DFT results

Formula  Space group  Case  Method  Remark  Only thermodynamically stable charge state [e]
GaAs (gallium arsenide)  -  Mg_Ga–Mg_Ga pair  HSE06  shallow levels aren't counted  -2
Si (silicon)  -  Ge_Si–As_Si pair  HSE06  shallow levels aren't counted  1
Ge (germanium)  -  S_Ge–N_Ge pair  HSE06  shallow levels aren't counted  1
GaN (gallium nitride)  -  Li_i–In_Ga pair  HSE06  shallow levels aren't counted  1
wurtzite ZnO  P63mc  Cl on O's site next to Cl on O's site  HSE06  shallow levels aren't counted  2
zinc-blende SiGe  F-43m  P on Ge's site next to interstitial F, an ordered alloy  HSE06  shallow levels aren't counted  0
alpha-tin monoxide  #129  Na_Sn  HSE06  shallow levels aren't counted  -1
InP (indium phosphide)  -  N_P–Cd_In pair  HSE06  shallow levels aren't counted  -1